First-principles data

DFT-PBEsol predicts that LaNiPt4 in Cmmm has a formation energy per atom of -0.65 eV atom⁻¹.